Computed values

We ran HSE06 on monoclinic LaTaO4 (No. 14) and found that its calculated smallest direct gap is 4.248 eV.